the gas-phase protolysis SiH(CH3)3 + N2H4 → SiH(CH3)2(NHNH2) + CH4 / transition-state theory with Eckart tunneling on PBE0-D3(BJ)//ωB97X-D3(BJ) (remark: the same calculation in ωB97M-V missed its lab check on rates) / log₁₀ of the second-order rate constant (cm³ molecule⁻¹ s⁻¹) in the infinite-pressure limit at 100 °C: -39.3 / log₁₀ of the second-order rate constant (cm³ molecule⁻¹ s⁻¹) in the infinite-pressure limit at 200 °C: -34.0 / log₁₀ of the second-order rate constant (cm³ molecule⁻¹ s⁻¹) in the infinite-pressure limit at 300 °C: -30.5 / log₁₀ of the second-order rate constant (cm³ molecule⁻¹ s⁻¹) in the infinite-pressure limit at 400 °C: -28.0
freestanding (001)-oriented monoclinic HfO2 (P21/c) thin film with a thickness of 6 cation layers, adsorbate density 2 HF/26 Å² on each face / PBEsol on r²SCAN+rVV10 geometries (remark: not checked against measurements) / surface formation energy (mean of both faces, relative to the crystal and free HF at 0 K): -0.69 J m⁻² / ΔE vs. bulk m-phase (P21/c) and free HF at 0 K: -189.9 meV per cation / ΔE_ads per HF vs. the bare slab (exothermic if negative): -1.968 eV
otherwise H-terminated 4H-SiC(11-20), band of the Si-H stretch of SiH bonded to three C (the lower in wavenumber of 2 such; one mode per cell) at the reacting site before the step SiH4(g) → SiH3* + H* (at two bonded surface atoms (bare Si and bare C)), cell area 1.1 nm² / PBEsol / average length of the bonds undergoing the stretching vibration: 1.510 Å
amorphous mixed oxide of indium, gallium and zinc in the atomic proportions 4:1:1, In atom (with a share of the trapped electrons; neighbours O at 2.25, 2.25, 2.30 and 2.39 Å; nearest metal In at 3.01 Å; 3.86 Å from the defect) at interstitial H (charge -1; as a hydroxyl; nearest metals Ga at 2.5 Å, Zn at 2.7 Å, In at 2.7 Å, Zn at 3.1 Å and In at 3.2 Å) / r²SCAN (remark: not checked against measurements; a learned potential made the glass; it may ionize in a larger cell; metals trap two of the electrons, and in HSE06 such forms are almost never as stable as charge +1; without the cell's charged background, about 0.2 eV higher per unit of positive charge; with the core hole its sign may differ) / initial-state contribution to the In 1s binding energy shift from the average over In atoms in the defect-free film: 0.42 eV / initial-state In 1s core-level shift (CLS) from the same atom's binding energy in the pristine structure: 0.17 eV
dissociation of [PtCl3(H2O)]⁻ into [PtCl3(OH)]²⁻ and H⁺ in water / ωB97M-V/SMD//B3LYP-D4 with no outer waters and a literature proton hydration energy (remark: this method missed its lab check; the method's mean absolute error on like measurements is 4.1 log units) / pKa (25 °C): 8.3 / ΔG°_rxn(25 °C): 47.1 kJ/mol
AlN [P6_3mc], magnesium on the aluminum sublattice at a threading screw dislocation with b = [0001], b = [0001], line direction [0001], lowest-energy core found, one defect every 10.0 Å along the line / HSE06 on r²SCAN geometries (remark: the same calculation in r2SCAN missed its lab check in Si) / binding energy to the dislocation in charge state -1 (positive = attractive): 1.91 eV / binding energy to the dislocation in charge state 0 (positive = attractive): 3.33 eV
HCOOH/Si(100)-p(2×2), clean surface with buckled dimers, undissociated, 0.85 molecules/nm² / HSE06-D3//r²SCAN+rVV10 (remark: the same calculation in r2SCAN+rVV10 missed its lab check; at best metastable, as a reacted form is lower in r2SCAN+rVV10) / E_ad (negative values indicate attraction to the surface): -1.57 eV
[Ru(HO2)(H2O)5]2+ = [Ru(HO2)(OH)(H2O)4]+ + H+ (aqueous), ligand, in any protonation state: peroxide / ωB97M-V/SMD//B3LYP-D4 with no outer waters and a literature proton hydration energy (remark: this method missed its lab check; the method's mean absolute error on like measurements is 4.1 log units) / pKa (25 °C): -0.5 / ΔG°_rxn(25 °C): -3.1 kJ/mol
CHCHO* + O* -> CCHO* + OH* on Mo (321) / optB88-vdW//rev-vdW-DF2 (remark: the same calculation in rev-vdW-DF2 missed its lab check) / transition-state energy relative to the separately adsorbed reactants: 1.23 eV
low-density a-InGaZnO4 model with ρ = 5.53 g·cm⁻³, Zn atom (bonded to 3 O; to 4 O without the defect; 2.97 Å from the defect) at an O vacancy holding one H (charge -1; as H on metal; the missing O was bonded to 1 In, 1 Ga and 1 Zn; nearest metals Zn at 1.8 Å, In at 2.4 Å, Ga at 2.8 Å, In at 2.9 Å and Zn at 3.0 Å) / r²SCAN (remark: not checked against measurements; a learned potential made the glass; metals trap two of the electrons, and in HSE06 such forms are almost never as stable as charge +1; includes a lasting rearrangement of the glass; without the cell's charged background, about 0.2 eV higher per unit of positive charge; with the core hole its sign may differ) / initial-state contribution to the Zn 1s binding energy shift from the average over Zn atoms in the defect-free film: 0.26 eV / initial-state Zn 1s core-level shift (CLS) from the same atom's binding energy in the pristine structure: 0.13 eV
NbAs [I4_1md], free-standing (100) nanofilm (thickness 1.21 nm), 7 ML thick / r²SCAN (remark: not checked against measurements; magnetic here, unlike the bulk, perhaps spuriously) / energy per atom relative to the bulk crystal at 0 K: 0.432 eV per atom / (E − E_bulk)/A at 0 K (A the nominal surface area): 2.37 J m⁻²
Σ37 (610)[001] symmetric tilt grain boundary in rock-salt MgO / r²SCAN / shortest Mg–Mg interatomic distance: 2.79 Å / minimum Mg-O distance: 1.90 Å / shortest O–O interatomic distance: 2.79 Å
fluorine incorporated in place of oxygen in an amorphous oxide of In, Ga and Zn in the atomic ratio 1:1:2, at E_F = E_CBM, against ½F2 and ½O2 / r²SCAN (remark: a learned potential made the glass; not checked against measurements) / σ(E_f) over sites, q = +1: 0.25 eV
isolated neutral Ca–Rh atom pair, lowest-energy electronic solution found, vs. two non-interacting atoms / scalar-relativistic CCSD(T) (remark: not checked against measurements) / interaction energy ΔE_int at 0.3 Å: 6277.9 eV / interaction energy ΔE_int at 0.35 Å: 4251.3 eV / interaction energy ΔE_int at 0.4 Å: 2959.5 eV / interaction energy ΔE_int at 0.45 Å: 2131.3 eV / interaction energy ΔE_int at 0.5 Å: 1573.5 eV / interaction energy ΔE_int at 0.6 Å: 907.2 eV
amorphous In-Ga-Zn oxide (In:Ga:Zn = 10:1:1), O atom (neighbours In at 2.01 Å (which has 6 O), In at 2.05 Å (6 O), In at 2.22 Å (5 O)), defect-free, quenched sample 4, 1 eV broadening, energy scale calibrated to ZnO's measured peak / r²SCAN with a full core hole (remark: not checked against measurements; a learned potential made the glass) / absolute height of the 1st of 4 peaks in the oxygen K-edge absorption spectrum: 1.04 Mb / σ_abs at O K-edge peak 2 of 4: 0.63 Mb / O K-edge NEXAFS cross section at the 3rd of 4 maxima: 0.53 Mb / O K-edge absorption cross section at the 4th of 4 peaks: 0.45 Mb
amorphous Ga-Zn oxide (Ga:Zn = 2:1), Zn atom (bonded to 4 O; 3.00 Å from the defect) at an O vacancy (charge +2; the missing O was bonded to 3 Ga; nearest metals Ga at 2.4 Å, Ga at 2.5 Å, Ga at 2.6 Å, Ga at 2.8 Å and Zn at 3.0 Å) / r²SCAN (remark: not checked against measurements; a learned potential made the glass; includes a lasting rearrangement of the glass; without the cell's charged background, about 0.2 eV higher per unit of positive charge; with the core hole its sign may differ) / initial-state contribution to the Zn 1s binding energy shift from the average over Zn atoms in the defect-free film: -0.26 eV / initial-state Zn 1s core-level shift (CLS) from the same atom's binding energy in the pristine structure: -0.06 eV